{"compound": "BiPO4", "space_group": "P21/m", "method": "r2SCAN", "density [g/cm3]": 6.19, "formation energy ΔE_cp relative to the most competing phases [meV/atom]": -90, "E_coh per atom [eV atom⁻¹]": 4.93, "measured": "density = 6.323 g/cm³"}
{"compound": "rhombohedral GaAlS3", "space_group": "R-3m, #166", "method": "HSE06+D3", "calculated direct gap E_g^dir [eV]": 2.97, "density [g/cm3]": 3.34, "formation energy ΔE_cp relative to the most competing phases [meV/atom]": 29}
{"compound": "hexagonal Os4B5", "space_group": "P63/mmc, #194", "system": "H interstitial (H_i)", "method": "r2SCAN", "binding energy of a single interstitial H atom [eV]": -1.48, "ΔV_rel(H_i) [Å^3]": 3.2, "net spin moment change of the simulation cell after inserting one hydrogen atom [μB]": 0.00}
{"compound": "monoclinic Na2PbHg3Cl12", "space_group": "P2/m, #10", "method": "HSE06+D3", "formation energy [eV atom⁻¹]": -1.06}
{"compound": "Si grown at 1200 °C and doped with Ga to 10^17.8 cm⁻³", "method": "Our DFT code (r²SCAN)", "remark": "in holes, at the solubility limit", "log10 of the doping limit in cm⁻³": 20.51}
{"compound": "tetragonal YNi4Sn2", "space_group": "P42/mnm, #136", "method": "r2SCAN", "remark": "the magnetic order is undecided", "maximum atomic magnetic moment μ_max [μB]": 0.21, "J_s [T]": 0.09, "spin polarization ratio at the Fermi energy (absolute value) [%]": 17, "energy of the lowest non-ferromagnetic order relative to the ferromagnetic state [meV per magnetic atom]": 2}
{"compound": "BaY2Se4", "space_group": "Pnma", "method": "r²SCAN+rVV10", "calculated E_g [eV]": 1.73}
{"compound": "rhombohedral La2PTe", "space_group": "R-3m, #166", "method": "PBE", "volume per atom [Å3/atom]": 30.7}
{"compound": "c-In2O3", "method": "r2SCAN", "hydrogenic donor binding energy [meV]": 28.75, "effective donor Bohr radius a_D [Å]": 23.6, "effective static dielectric constant seen by a point charge": 10.5}
{"compound": "TbRu2Al2B", "space_group": "P4/mmm", "system": "(001) surface", "method": "r2SCAN", "surface energy per unit area [J/m²]": 1.58}
{"compound": "orthorhombic Li2MgGeO4", "space_group": "Pmn21, #31", "method": "r2SCAN", "density [g/cm3]": 3.38, "formation energy ΔE_cp relative to the most competing phases [meV/atom]": -14, "E_coh per atom [eV atom⁻¹]": 4.87}
{"compound": "tetragonal HfPd2Ag", "space_group": "I4/mmm, #139", "method": "r2SCAN", "formation energy [eV atom⁻¹]": -0.58}
{"compound": "cubic CaPb3(111) slab", "space_group": "Pm-3m, #221", "method": "PBE", "surface energy per unit area [J/m²]": 0.42}
{"compound": "Hg-doped Al2Ga34N36", "method": "HSE06 with charge correction, and PBE+U band edges corrected to HSE06", "E_em [eV]": 2.12}
{"compound": "hexagonal SrPd5", "space_group": "P6/mmm, #191", "method": "r2SCAN", "net magnetization [μ_B/atom]": 0.00}
{"compound": "orthorhombic Ra2Sc2O5", "space_group": "Ima2, #46", "method": "NEVPT2", "energy of the ⁴T2 crystal-field band of trivalent chromium [eV]": 1.63, "Cr³⁺ ⁴T1(F) band energy [eV]": 2.59}
{"compound": "orthorhombic HfNF", "space_group": "Pmmn, #59", "method": "HSE06", "calculated E_g [eV]": 3.46}
{"compound": "hexagonal YRh6P4", "space_group": "P-6, #174", "method": "r2SCAN", "formation energy [eV atom⁻¹]": -0.98}
{"compound": "orthorhombic BaRh2B2(101) slab", "space_group": "Fddd, #70", "method": "r2SCAN", "work function φ [eV]": 3.22}
{"compound": "tetragonal Ca2PCl", "space_group": "I41/amd, #141", "method": "HSE06", "calculated E_g [eV]": 2.12}
{"compound": "rhombohedral IrBO3", "space_group": "R-3c, #167", "method": "HSE06", "calculated E_g [eV]": 3.56}
{"compound": "orthorhombic PaUAs4", "space_group": "Pmma, #51", "method": "r2SCAN", "density [g/cm3]": 9.66, "formation energy ΔE_cp relative to the most competing phases [meV/atom]": -5, "E_coh per atom [eV atom⁻¹]": 4.87, "D(E_F) [per eV per atom]": 0.42}
{"compound": "monoclinic Rb4TiO4", "space_group": "C2/c, #15", "method": "r2SCAN", "volume per atom [Å3/atom]": 21.8}
{"compound": "Ge grown at 600 °C and doped with Ga to 10^19.95 cm⁻³", "method": "VASP (PBEsol with hybrid band edges)", "remark": "an upper limit", "log10 of the compensating charge density in cm⁻³": 12}
{"compound": "HfO2:Zr (3.2 nm, uncomplexed Zr) on SiO2 (1.6 nm)", "method": "VASP (PBEsol, Makov-Payne)", "binding energy E_b [eV]": 0.000, "log₁₀ of the threshold voltage shift ΔV_th in mV": -0.389, "log10(J_gate in A/cm2)": -4.89, "log10(RTN/µV)": 2.29}
{"compound": "cubic YScPd2", "space_group": "Fm-3m, #225", "method": "r²SCAN+rVV10", "net magnetization [μ_B/atom]": 0.00}
{"compound": "rhombohedral AgNiNb2Se6", "space_group": "R3m, #160", "method": "r²SCAN+rVV10", "formation energy [eV atom⁻¹]": -0.69}
{"compound": "monoclinic Sm2Bi4O9", "space_group": "P2, #3", "method": "r2SCAN", "formation energy [eV atom⁻¹]": -2.07}
{"compound": "GaSe with 50% InSe, doped with 10^17.55 cm⁻³ P, grown at 650 °C with anion share 1", "method": "Our DFT code (r²SCAN)", "remark": "in holes, at the solubility limit", "log10 of the doping limit in cm⁻³": 16.74}
{"compound": "Na-doped SnS (10^19.55 cm⁻³) grown at 500 °C with an anion share of 1", "method": "VASP (PBEsol with hybrid band edges)", "decimal logarithm of the hole number density per cubic centimetre": 19.59, "log10 of the compensating charge density in cm⁻³": 13.44, "supersaturation (μ − μ_sat) [eV]": -0.243}
{"compound": "tetragonal HfTiGe2S2", "space_group": "P4/nmm, #129", "method": "r2SCAN", "net magnetization [μ_B/atom]": 0.00}
{"compound": "pyrochlore Tl2Pt2O7", "method": "r²SCAN+rVV10", "net magnetization [μ_B/atom]": 0.00}